When HfZrCoNi (space group F-43m) is calculated with r2SCAN, the imaginary dielectric function ε_2 (interband only) at 3 eV is 13 and the imaginary dielectric function ε_2 (interband only) at 5 eV is 13.
We ran r2SCAN on ScHfZn6 (space group Amm2) and found that its imaginary dielectric function ε_2 (interband only) at 3 eV is 14 and its imaginary dielectric function ε_2 (interband only) at 5 eV is 10.